Computed values

DFT-r2SCAN predicts that FeMn3SbSn [Pmm2] has a crystallographic density Dx of 7.15 g/cm3, a decomposition energy (negative if stable) of 53 meV per atom, a cohesion energy of 3.41 eV/atom and a N(EF) of 0.33 per eV per atom. DFT-r2SCAN gives D022 HfGa3 [I4/mmm] a crystallographic density Dx of 9.59 g/cm3, a decomposition energy (negative if stable) of -37 meV per atom, a cohesion energy of 4.13 eV/atom and a N(EF) of 0.24 per eV per atom. DFT-PBE gives O12Re2Tm5 [C2/m] a crystallographic density Dx of 9.61 g/cm3 and a decomposition energy (negative if stable) of -25 meV per atom. DFT-PBE predicts that SrCaPb [Pnma] has a crystallographic density Dx of 5.09 g/cm3, a decomposition energy (negative if stable) of -38 meV per atom and a cohesion energy of 2.75 eV/atom.